Q: What does harmonic transition-state theory on rev-vdW-DF2 give for the loss of one H atom from adsorbed CH3CH2I to the Ir(111) surface, leaving CH3CHI* and H*, at a CO precoverage of 7.8 per nm² (lateral cell area: 1.03 nm²) (remark: this method missed its lab check on clean surfaces' barriers; the layer rearranges into a higher form than its reference, and a lower one may exist; an adsorbed state may be short-lived; the barrier may be too high, as the path starts above the reactants' lowest state)?
A: The log10 kb (s⁻¹ per site, unit coverages) at 300 °C is 3.6.

Task: estimate the harmonic transition-state theory on optB88-vdW//rev-vdW-DF2 result for Si3H8* → SiH3SiH2SiH2* + H* on O-precovered, Si-terminated tetragonal WSi2(112) (12.9 O/nm²) (lateral cell area: 1.24 nm²) (remark: the same calculation in rev-vdW-DF2 missed its lab check on clean surfaces' barriers; the surface itself rearranges; may include a further rebuilding of the surface).
Answer: log10 kb (s⁻¹ per site, unit coverages) at 300 °C 0.1 and common logarithm of the reaction probability per surface collision from the gas phase at 300 °C, layer blocking not included -8.3

Task: estimate the harmonic transition-state theory on optB88-vdW//rev-vdW-DF2 result for the reaction CCCHCC* → CCHCC* + C* on Al/Cu-terminated θ-CuAl2(101) (remark: the same calculation in rev-vdW-DF2 missed its lab check on barriers; the surface itself rearranges; the saddle has no imaginary mode on a rigid slab; the barrier may be too low, as DFT didn't follow the whole path).
Answer: log10 kb (s⁻¹ per site, unit coverages) at 300 °C 5.9

Task: estimate the harmonic transition-state theory on r2SCAN+rVV10//rev-vdW-DF2 result for the elementary step AlH(CH3)2Cl* + * → AlH(CH3)Cl* + CH3* on Al-terminated NiAl(100) (remark: the same calculation in rev-vdW-DF2 missed its lab check on barriers; the path may not begin at the reactant's pose; no saddle, as the path falls straight to the products).
Answer: log10 kb (s⁻¹ per site, unit coverages) at 300 °C 6.9

Task: estimate the harmonic transition-state theory on r2SCAN+rVV10//rev-vdW-DF2 result for the reaction H2* + Cl* → HCl* + H* on Al-terminated RuAl(100) precovered with 5.6 Cl per nm² (lateral cell area: 1.07 nm²) (remark: the same calculation in rev-vdW-DF2 missed its lab check on clean surfaces' barriers; an adsorbed state may be short-lived; the search may have missed a lower arrangement of the layer).
Answer: log10 kb (s⁻¹ per site, unit coverages) at 300 °C 6.0

Q: What does harmonic transition-state theory on optB88-vdW//rev-vdW-DF2 give for the reaction H2O2* → 2 OH* on Rh(111) precovered with 1.3 hfac per nm² (1.57 nm² cell, hfac: hexafluoroacetylacetonate) (remark: the same calculation in rev-vdW-DF2 missed its lab check on clean surfaces' barriers; the saddle is mainly another motion than the bond's breaking)?
A: The log10 kb (s⁻¹ per site, unit coverages) at 300 °C is -11.3.

Task: estimate the harmonic transition-state theory on rev-vdW-DF2 result for the reaction SiCl3OC(CH3)(CHC(CH3)(O))* → acac* + SiCl3* on Co/Si-terminated CoSi2(110) (acac: acetylacetonate) (remark: this method missed its lab check on barriers; only an estimate, as no saddle converged).
Answer: log10 kb (s⁻¹ per site, unit coverages) at 300 °C 2.2 and log10 of the reactive sticking probability at 300 °C 0.0

Q: What does harmonic transition-state theory on rev-vdW-DF2 give for adsorbed SiH2I2 → adsorbed SiHI2 + adsorbed H on Co/Si-terminated CoSi(100) bearing 3.2 Me-amd ligands per nm² (1.56 nm² cell, Me-amd: N,N'-dimethylacetamidinate) (remark: this method missed its lab check on clean surfaces' barriers; the layer rearranges into a lower form than its reference; the layer has a lower arrangement that the search missed; the barrier may be too low, as DFT didn't follow the whole path)?
A: The log10 kb (s⁻¹ per site, unit coverages) at 300 °C is 0.5.

Task: estimate the harmonic transition-state theory on r2SCAN+rVV10//rev-vdW-DF2 result for the reaction CH3CH2I* → CH3CHI* + H* on Mo(110) precovered with 10.7 CO per nm² (1.12 nm² cell) (remark: the same calculation in rev-vdW-DF2 missed its lab check on clean surfaces' barriers; the layer rearranges into a higher form than its reference, and a lower one may exist; an adsorbed state may be short-lived).
Answer: log10 kb (s⁻¹ per site, unit coverages) at 300 °C 7.3

Task: estimate the harmonic transition-state theory on RPBE//rev-vdW-DF2 result for the reaction SiH3CH3* → CH3* + SiH3* on Si-terminated tetragonal MoSi2(112) precovered with 8.1 Cl per nm² (1.24 nm² cell) (remark: the surface itself rearranges; the layer rearranges into a higher form than its reference, and a lower one may exist; the layer has a lower arrangement that the search missed; may include a further rebuilding of the surface).
Answer: log10 kb (s⁻¹ per site, unit coverages) at 300 °C -4.9

Task: estimate the harmonic transition-state theory on r2SCAN+rVV10//rev-vdW-DF2 result for Ta(CH3)3(NH2)Cl2* + H* → Ta(CH3)2(NH2)Cl2* + CH4* on the N-terminated ε-TaN(10-11) surface (remark: the same calculation in rev-vdW-DF2 missed its lab check on barriers; a bond is so stretched that an adsorbate may be little more than its pieces; the barrier may be far too high, as the path may not begin at the reactant's lowest pose; the path may not begin at the reactant's pose; no saddle, as the path falls straight to the products).
Answer: log10 kb (s⁻¹ per site, unit coverages) at 300 °C -12.1

Task: estimate the harmonic transition-state theory on rev-vdW-DF2 result for the SiH3CH3* → SiH2CH3* + H* step on Si-terminated TaSi2(10-12) at a N(CH3)2 precoverage of 3.9 nm⁻² (lateral cell area: 1.53 nm²) (remark: this method missed its lab check on clean surfaces' barriers; the surface itself rearranges; the layer rearranges into a higher form than its reference, and a lower one may exist; getting through the layer probably has a higher barrier).
Answer: log10 kb (s⁻¹ per site, unit coverages) at 300 °C 5.4 and common logarithm of the reaction probability per surface collision from the gas phase at 300 °C, layer blocking not included -2.0

Task: estimate the harmonic transition-state theory on RPBE//rev-vdW-DF2 result for Si3H8_ad → SiH3SiH2_ad + SiH3_ad on Cl-precovered NiSi2(111) (Si-term., 8.7 Cl_ad/nm²) (lateral cell area: 1.15 nm²) (remark: the surface itself rearranges; the layer rearranges into a higher form than its reference, and a lower one may exist; an adsorbed state may be short-lived; no saddle, and the path may rise further).
Answer: log10 kb (s⁻¹ per site, unit coverages) at 300 °C 13.1

Task: estimate the harmonic transition-state theory on optB88-vdW//rev-vdW-DF2 result for adsorbed SiH3CH3 → adsorbed SiH2CH3 + adsorbed H on Ni/Si-terminated NiSi(111) bearing 1.9 Me-amd ligands per nm² (1.54 nm² cell, Me-amd: N,N'-dimethylacetamidinate) (remark: the same calculation in rev-vdW-DF2 missed its lab check on clean surfaces' barriers; the layer rearranges into a higher form than its reference, and a lower one may exist; the search may have missed a lower arrangement of the layer).
Answer: log10 kb (s⁻¹ per site, unit coverages) at 300 °C 0.8

Q: What does harmonic transition-state theory on RPBE//rev-vdW-DF2 give for the reaction Ru(dmpd)2* → Ru(dmpd)* + dmpd* on Ru(0001) (dmpd: 2,4-dimethylpentadienyl) (remark: the path may rise further; only an estimate, as no saddle converged)?
A: The log10 kb (s⁻¹ per site, unit coverages) at 300 °C is -9.0 and the log10 of the reactive sticking probability at 300 °C is -15.7.

Q: What does harmonic transition-state theory on rev-vdW-DF2 give for the dissociation step *Ti(NH2)(HI)I2 → *Ti(NH2)I2 + *HI on the (100) facet of TiN terminated by both N and Ti (remark: this method missed its lab check on barriers; no saddle was found on the path)?
A: The log10 kb (s⁻¹ per site, unit coverages) at 300 °C is 13.1.

Q: What does harmonic transition-state theory on rev-vdW-DF2 give for the reaction Mo(NH3)Cp2* → Mo(NH3)(Cp)* + (Cp)* on Mo/N-terminated β-Mo2N(001) (remark: this method missed its lab check on barriers; the barrier may be far too high, as the path may not begin at the reactant's lowest pose; no saddle was found on the path)?
A: The log10 kb (s⁻¹ per site, unit coverages) at 300 °C is 9.1.

Task: estimate the harmonic transition-state theory on RPBE//rev-vdW-DF2 result for the reaction SiI3CH3* → CH3* + SiI3* on Si/Ti-terminated C54-TiSi2(131) (axes a < b < c) (remark: it probably has a faster way to split; only an estimate, as no saddle converged).
Answer: log10 kb (s⁻¹ per site, unit coverages) at 300 °C 5.2 and log10 of the reactive sticking probability at 300 °C -2.1

Task: estimate the harmonic transition-state theory on RPBE//rev-vdW-DF2 result for the reaction NH3* + F* → NH2* + HF* on Al-terminated D023-ZrAl3(110).
Answer: log10 kb (s⁻¹ per site, unit coverages) at 300 °C 7.7

Task: estimate the harmonic transition-state theory on optB88-vdW//rev-vdW-DF2 result for the conversion of surface-bound WO2Cl2 and AlH2 into surface-bound AlH2Cl and WO2Cl on W(110) (remark: the same calculation in rev-vdW-DF2 missed its lab check on barriers; an earlier saddle may be higher).
Answer: log10 kb (s⁻¹ per site, unit coverages) at 300 °C 4.4

Task: estimate the harmonic transition-state theory on RPBE//rev-vdW-DF2 result for the step SiH3Cl* → SiH3* + Cl* on Si-precovered CsCl-type RuSi(110) (Ru/Si termination, 14.4 Si nm⁻²) (lateral cell area: 0.97 nm²) (remark: the surface itself rearranges).
Answer: log10 kb (s⁻¹ per site, unit coverages) at 300 °C -2.5

Task: estimate the harmonic transition-state theory on RPBE//rev-vdW-DF2 result for the decomposition of chemisorbed or physisorbed Hf(NH3)I2 to surface-bound Hf(NH3)I and I on Hf/N-terminated HfN(100) (remark: a lower minimum than the products' lies just after the saddle).
Answer: log10 kb (s⁻¹ per site, unit coverages) at 300 °C 10.5

Task: estimate the harmonic transition-state theory on rev-vdW-DF2 result for the reaction CH2C* → CH2* + C* on Al/Co-terminated CoAl(110) (remark: this method missed its lab check on barriers).
Answer: log10 kb (s⁻¹ per site, unit coverages) at 300 °C -0.2